Computed values

SOGGA11 gives F replacing O (site 2 of 2) in TiSn2O6 (P42/mnm, #136) (1 in 24) (remark: doubtful: it includes the strain energy of another functional's geometry) a substitutional energy of -0.13 eV.
PBEsol gives Sc substituting for Nb (3-fold site) in Nb3GaC2 (P63/mmc) (1 in 24) a substitutional energy of -0.32 eV.
r2SCAN+D3(BJ) predicts that Cd replacing Sc (site 2 of 2) in Sc2BiSbTe6 (P1, #1) (1 in 6) has a substitutional energy of 3.28 eV.
HSE06 predicts that Pt replacing Pd (4-fold site) in Y2Pd3AgAl4 (C222, #21) (1 in 9) (remark: doubtful: it includes the strain energy of another functional's geometry) has a substitutional energy of -0.49 eV.
r2SCAN gives Cd replacing Hg in Hg4ZnSeTe4 (I-4, #82) (1 in 12) a substitutional energy of -0.78 eV.
TPSS gives La replacing Ti in L12 TiIr3 (1 in 8) (remark: doubtful: it includes the strain energy of another functional's geometry) a substitutional energy of 3.21 eV.
TM gives Ta replacing Hf in ordered Hf0.2Ti0.8N (I4/mmm, #139) (1 in 5) (remark: doubtful: it includes the strain energy of another functional's geometry) a substitutional energy of 1.43 eV.
HSE06 gives Pt replacing Rh in BiRhF6 (R-3, #148) (1 in 4) a substitutional energy of 2.56 eV.
r2SCAN+D3(BJ)-ATM predicts that Te replacing Se (3-fold site) in As2SSe2 (C2/m, #12) (1 in 12) has a substitutional energy of 0.35 eV.
MS0 gives Ce replacing Hf in baddeleyite-type hafnium dioxide (1 in 8) (remark: doubtful: it includes the strain energy of another functional's geometry) a substitutional energy of 1.08 eV.
PBEsol gives P replacing Sb (next to 3 Ga and 1 In) in InGa5Sb6 (P2, #3) (1 in 12) a substitutional energy of -0.20 eV.
r2SCAN predicts that O replacing N in Ti2InN (R3m, #160) (1 in 7) has a substitutional energy of -1.05 eV.
AM05 predicts that Zr replacing Ti in B11 TiAg (P4/nmm, #129) (1 in 16) (remark: doubtful: it includes the strain energy of another functional's geometry) has a substitutional energy of 0.16 eV.
r2SCAN+D3(BJ)-ATM gives H replacing O (2-fold site) in InSeO3F (P21/m, #11) (1 in 12) a substitutional energy of 3.79 eV.
TM predicts that Bi replacing Te (next to 6 Pb) in PbSnSeTe (R-3m, #166) (1 in 8) (remark: doubtful: it includes the strain energy of another functional's geometry) has a substitutional energy of 1.34 eV.
r2SCAN gives Cu replacing Zn in β-NaFeO2-type zinc germanium dinitride (1 in 8) a substitutional energy of 2.29 eV.